Computed values

With r²SCAN+rVV10, we obtain for Na$_3$PO$_4$ in Pmn2$_1$ a shear modulus μ of 20 GPa and a Young's modulus of 53 GPa.
With r²SCAN, from the optical spectrum, we obtain for ZrGe2 in Cmcm a Drude plasma frequency of 3.52 eV.
Calculations on SiTeS in P2$_1$/c with r²SCAN+rVV10 yield an a-axis lattice thermal conductivity at 300 K (r2SCAN, phonon BTE) of 1.02 W/(m·K), a mean free path above which phonons carry half of the heat at 300 K (Boltzmann transport, r²SCAN) of 22.7 nm, a four-phonon scattering rate of heat-carrying phonons normalized to their total rate at 300 K (Boltzmann equation, r2SCAN functional) of 15.8 % and a r2SCAN Boltzmann-transport lattice thermal conductivity κ$_l$ along the best-conducting direction at 300 K of 3.21 W/(m·K).
With r²SCAN, we obtain for ScPt2 in I41/amd a density of 14.77 g/cm^3, a formation energy with respect to competing phases of -27 meV per atom, an E$_{coh}$ of 6.35 eV atom⁻¹ and a density of states at the Fermi energy of 0.35 per eV per atom.
With r²SCAN, we obtain for Ce3Cu4Ge4 in Immm (remark: the magnetic order is undecided) a largest atomic magnetic moment of 0.83 Bohr magnetons, a μ$_{0M}$ of 0.00 T and an abs((N_↑ − N_↓)/(N_↑ + N_↓)) at E$_F$ of 0.00 %.
Calculations on Mg$_2$CoH$_5$ in P4/nmm with r²SCAN yield a formation enthalpy of -0.3 eV atom⁻¹. As measured, it has a formation enthalpy of -215 kJ/mol, or -0.279 eV/atom.
With r²SCAN, we obtain for a SrBiMn$_2$O$_6$(001) slab in I4mm an E$_{surf}$ of 0.8 J m-2.
Calculations on Zn2TeSe in R3m with AMSET without the carriers' screening of phonons (r²SCAN's bands fitted to HSE06's, with spin-orbit coupling) yield a ratio of POP to total scattering rate for holes in the pristine crystal at T = 900 K of 93 %, a p-type power factor anisotropy at 900 K (AMSET, best-axis peak over worst-axis value at the same doping) of 4.4, a maximum p-type power factor along the best axis at 900 K from AMSET of 11.4 μW/(cm K²), an AMSET electrical conductivity at 900 K for a hole concentration of 10¹⁹ cm⁻³ of 28 S/cm and a μ$_p$ from AMSET at 900 K and 10¹⁹ holes/cm³ of 17 cm²/Vs.
With r²SCAN, we obtain for Hf$_3$Co$_8$Ga in R3m a compression modulus of 178 GPa.
Calculations on NeP$_2$ in P-3m1 with r²SCAN+D4 yield a compression modulus of 19 GPa.
With r²SCAN, we obtain for Ti$_2$CuIn in I4/mmm a formation enthalpy of -0.2 eV atom⁻¹.
With r²SCAN, we obtain for 8H-ZnS in P63mc a computed E$_{gap}$ of 2.7 eV. As measured, it has a band gap of 3.83 eV (8H).
Calculations on Ba2HfO4 in I4/mmm with Boltzmann equation in r²SCAN yield an off-diagonal share of the lattice thermal conductivity at 300 K from r2SCAN Boltzmann transport of 6.35 %, a κ$_{ph}$ anisotropy ratio (max/min, 300 K, r2SCAN-BTE) of 1.41, a κ$_{lat}$ along the lowest-conductivity axis (T = 300 K, BTE, r²SCAN) of 3.56 W/(m·K), a mean phonon Γ/ω (r2SCAN, 300 K) of 3.1 % and a mean phonon thermal conductivity at 300 K calculated with the r2SCAN functional of 4.52 W/(m·K).
Calculations on Zn$_3$In$_2$O$_6$ in P1 with HSE06 yield a volume per atom of 13 Å³/atom.
With HSE06, we obtain for TlGaO$_2$ in Ima2 a computed smallest valence-to-conduction band separation at the same k-point of 3.39 eV.
Calculations on K$_2$LiAlAs$_2$ in Ibam with r²SCAN+rVV10 yield an a-axis lattice thermal conductivity at 300 K (r2SCAN, phonon BTE) of 3.94 W/(m·K), a lattice thermal cond. κ$_{latt}$ ∥ b (T = 300 K, r2SCAN, Boltzmann eq.) of 1.79 W/(m·K), a phonon thermal conductivity along the c axis at 300 K from r2SCAN Boltzmann transport calculations of 5.13 W/(m·K), a mean free path above which phonons carry half of the heat at 300 K (Boltzmann transport, r²SCAN) of 22.2 nm, an isotropic average of the lattice thermal conductivity tensor at 300 K without isotopic disorder (phonon Boltzmann equation, r2SCAN meta-GGA) of 3.68 W/(m·K) and a four-phonon scattering rate of heat-carrying phonons normalized to their total rate at 300 K (Boltzmann equation, r2SCAN functional) of 11.0 %.
Calculations on Mn2Fe3Si in I41/amd with r²SCAN yield a largest atomic magnetic moment of 3.10 Bohr magnetons, a μ$_{0M}$ of 0.00 T, an abs((N_↑ − N_↓)/(N_↑ + N_↓)) at E$_F$ of 0.00 % and an E(lowest non-FM order) − E(FM) of -30 meV per magnetic atom.
Calculations on Mn4FeAl5 in P4/mmm with r²SCAN yield a compression modulus of 105 GPa.
Calculations on MgNiAl$_3$ in P2$_1$/m with r²SCAN yield an RMS Fermi velocity v$_F$,rms of 7.88 10⁵ m/s, an ω$_p$,a of 4.80 eV, an ω$_p$,b of 6.62 eV and a c-axis plasma frequency of 5.90 eV.
Calculations on a CaPd$_4$P$_2$(211) slab in P4$_2$/mnm with r²SCAN yield a work function φ of 4.3 eV.
Calculations on MgHgZn2S4 in I-4 (wavelength: 355, thickness: 2000, diameter: 50, bias: 3, gap: HSE06, bands: semilocal) with a photodiode's simulation (drift-diffusion, with HSE06's gap and AMSET on r²SCAN's bands) yield a PD bandwidth of 6.63 GHz, a QE at 355 nm of 100 %, an efficiency-bandwidth product of 6.63 GHz and a saturation current density J$_{sat}$ of 357.1 A/cm².
Calculations on La3Sb2Te in Immm with GGA-PBEsol yield a volume per atom of 33 Å³/atom.
With phonons alone in PBEsol, at 300 K, we obtain for Sm$_2$Cu$_2$Cd in P4/mbm an electron mean free path at 300 K of 2.9 nm.
With r²SCAN+U, we obtain for Fe2P2O7 in P21/c a formation enthalpy of -2.2 eV atom⁻¹.